Crystal; Symmetry; Theory; Result
Y₂PSe; I4₁/amd; r²SCAN; "average volume of yttrium atoms by Bader partitioning 15.5 Å³; average volume of phosphorus atoms by Bader partitioning 31.4 Å³; average volume of selenium atoms by Bader partitioning 31.1 Å³"
La₁₀Si₃Sb₃; P6̄2m; r²SCAN; E_form -0.90 eV per atom
ZnBa₂F₆; P2₁/c; r²SCAN; second-order elastic constant C46 2.8 GPa
In₂Au₄Pd; Cmmm; r²SCAN; mean interband ε″ (800–2500 nm) 44